| Compound | Symmetry | System | Method | Remark | net spin moment [μB per atom] |
|---|---|---|---|---|---|
| Ag₃HfTi₂ | P4/mmm | constrained to the HfTi₂Zn₃ lattice | optB88-vdW | - | 0.3 |
| Ag₃Ni₃O₄ | R3̄m | - | MN15-L | - | 0.5 |
| CoLi₂O₂S₂Sr₂ | I4/mmm | - | r²SCAN | - | 0.3 |
| L12 CrPd₃ | - | - | LDA | not the ground state | 0.6 |